r2SCAN gives tetragonal AgLaOTe [P4/nmm, #129] a Pugh's ductility index (B/G) of 2.06, a speed of sound (longitudinal) of 3.92 km s⁻¹, a shear-wave speed c_s of 2.13 km s⁻¹, a Debye velocity of 2.38 km s⁻¹, a Debye temperature of 251 K and a κ_L,min of 0.57 W/(m·K).
r2SCAN+rVV10 predicts that rhombohedral Tl3KRb4Cl8 [R-3m, #166] has a Pugh's ductility index (B/G) of 2.57, a speed of sound (longitudinal) of 2.84 km s⁻¹, a shear-wave speed c_s of 1.44 km s⁻¹, a Debye velocity of 1.61 km s⁻¹, a Debye temperature of 149 K and a κ_L,min of 0.31 W/(m·K).
r2SCAN gives rhombohedral La2TeF4 [R-3m, #166] a Pugh's ductility index (B/G) of 2.15, a speed of sound (longitudinal) of 4.83 km s⁻¹, a shear-wave speed c_s of 2.59 km s⁻¹, a Debye velocity of 2.89 km s⁻¹, a Debye temperature of 328 K and a κ_L,min of 0.81 W/(m·K).
r2SCAN gives monoclinic SnZnAsP [Cc, #9] a Pugh's ductility index (B/G) of 1.71, a speed of sound (longitudinal) of 4.89 km s⁻¹, a shear-wave speed c_s of 2.80 km s⁻¹, a Debye velocity of 3.11 km s⁻¹, a Debye temperature of 322 K and a κ_L,min of 0.70 W/(m·K).